YBO2Se (Cmc21, No. 36) by r2SCAN+rVV10 → magnetic moment 0.0 μB/atom
ScHfSb (P4/nmm, No. 129) by r2SCAN → magnetic moment 0.0 μB/atom
Zr9Mo4Co (P63/mmc) by r2SCAN → magnetic moment 0.0 μB/atom
CaCuGa4 (Cmcm, No. 63) by revTPSS → magnetic moment 0.0 μB/atom
TaCrB4 (P6/mmm) by r2SCAN → magnetic moment 0.0 μB/atom
Ba2TiOF6 (Cc, No. 9) by HSE06 → magnetic moment 0.0 μB/atom
Th3WN6 (Cmc21, No. 36) by r2SCAN → magnetic moment 0.0 μB/atom
MnBO3 (C2/c, No. 15) by r2SCAN+U → magnetic moment 0.8 μB/atom
Mg2Ga5 (I4/mmm, No. 139) by r2SCAN → magnetic moment 0.0 μB/atom
LaTaN3 (P21/c, No. 14) by r2SCAN → magnetic moment 0.0 μB/atom
La3Cu2 (C2/m, No. 12) by r2SCAN (remark: the magnetic order is undecided) → magnetic moment 0.0 μB/atom
La3HfSb5 (P63/mcm) by r2SCAN → magnetic moment 0.0 μB/atom